Calculated properties

Within r2SCAN meta-GGA, CaMg3Bi3 (space group R-3) is found to have a DOS within ~0.4 eV of EF of 0.492 states/eV per atom. Within HSE06+D3(BJ), a neutral vacancy on the Ga sublattice (VGa) (next to 1 In and 3 Se) in InGaSeTe (space group R3m) (32 atoms/cell) (remark: doubtful) is found to have a M_tot per cell of 1 μB and a highest spin magnetic moment among all atomic sites of 0.088 μB. NaTe (space group Pbam) was studied in PET-OMat-S+D3(BJ) (machine-learned potential), where its mean atomic volume equals 27.5 Å^3/atom. PbGeSn4S4TeSe (space group Cm) was studied in mBJ, where its effective mass of electrons equals 0.57 m_e. Within r2SCAN meta-GGA, Hf5ZrAl2C2 (space group Amm2) is found to have an average distance between Hf and its 2 nearest neighbours of 2.272 Å. Within DFT (PBEsol), a W atom occupying a Mo lattice site (WMo) in MoRu2Ni2 (space group I4mm) (1/5 substitution) is found to have a DOS within ~0.4 eV of EF of 1.228 states/eV per atom. Within DFT (PBEsol), the Ba2PN3 (110) surface (space group Cmcm) (d_slab = 16.4 Å) is found to have a computed energy gap of 0.93 eV. A neutral Ge vacancy (next to 8 Ti and 2 W) in Ti4WGe3 (space group C2/c) (32-atom cell) was studied in DFT (PBEsol) (remark: doubtful: it relaxed to a cell whose proportions differ from the given one's by over 8%), where its DOS within ~0.4 eV of EF equals 0.878 states/eV per atom. Within HISS, a sheet of AgC4N3 (space group Ima2) (1 layer) is found to have a computed energy gap of 5.32 eV. NbWOs6 (space group P-3m1) was studied in r2SCAN meta-GGA, where its mean atomic volume equals 14.7 Å^3/atom. A neutral vacancy on the Pt sublattice (VPt) in MgYPt2 (space group Fm-3m) (32 atoms/cell) was studied in DFT (PBEsol), where its DOS within ~0.4 eV of EF equals 0.452 states/eV per atom. Within SOGGA11, an Y atom occupying a La lattice site (YLa) in LaRh2P2 (space group Cmme) (1/6 substitution) is found to have a DOS within ~0.4 eV of EF of 0.520 states/eV per atom.